DFT results

## K2CuP in #63, point defect Ni_Cu, 1 in 8
GGA-PBEsol results
substitution energy: 0.59 eV

## ZrTiAg in #107
HSE12+SOC results
density of states within about 0.2 eV of the Fermi level: 0.321 states/eV per atom
mean Fermi velocity: 5.458 10⁵ m/s

## NbAuAl in I4mm
PET-MAD-S 1.6 (machine-learned potential) results
elastic constant C44: 90.16 GPa
Poisson's ratio (Hill average): 0.340
longitudinal speed of sound in a polycrystal: 4.534 km/s
transverse speed of sound in a polycrystal: 2.235 km/s
elastic Debye temperature: 292.6 K

## Hf3RhCu2Al3 in #157
r²SCAN results
lattice constant a: 6.476 Å
lattice constant c: 4.053 Å

## (010) Pt7Cu4 surface in #2, 13.8 Å film
vdW-DF-cx results
work function: 5.21 eV

## RbK4F5, (110) film, about 11 Å thick ({321} on the underlying cubic axes), with Cs for the outermost K
SOGGA results
ionization potential: 5.07 eV

## Hg6Cd2SeS3Te4 in #6
r²SCAN results
density: 7.076 g/cm³
mean distance to the nearest neighbour: 2.652 Å
lattice constant a: 7.689 Å
lattice constant b: 4.441 Å
lattice constant c: 14.76 Å
β of the conventional cell: 100.1 °

## YMn2Si in R3m, (11-20) surface, 5.8 Å film
r²SCAN results
remark: doubtful: it includes the strain energy of another functional's geometry
surface energy: 1.51 J/m²

## SnTe2 in P63mc, Bi substituting for Sn, 1 in 8
HSE06+D3(BJ) results
density of states within about 0.4 eV of the Fermi level: 0.369 states/eV per atom

## (100) rubidium silver bismuth chloride surface in #87, 11.0 Å film
PET-OMAD-S (machine-learned potential) results
surface energy: 0.19 J/m²

## Mg2Sc2Au2AgZn in #115
HSE results
density of states within about 0.4 eV of the Fermi level: 0.431 states/eV per atom

## Ni in Fm-3m
MS0 results
density of states within about 0.4 eV of the Fermi level: 1.040 states/eV per atom
spin polarisation near the Fermi level: -74.07 %
largest spin moment on one atom: 0.822 μB
expt.: ordered moment = 0.6 μB (fcc, for Ni, 0 K, neutron diffraction)

## La2Ni3AlGe4 in P-4m2
r²SCAN results
formation energy: -0.71 eV per atom

## SnGe in #160, point defect Ge_i^×, 32-atom cell
SOGGA results
density of states within about 0.4 eV of the Fermi level: 0.182 states/eV per atom

## In3Ga2P5 in Imm2, (010) surface, 10.1 Å film
GGA-PBEsol results
surface energy: 0.74 J/m²

## (010) Sc3SbSe2 surface in #15, 17.6 Å film
r2SCAN+SOC results
work function: 3.70 eV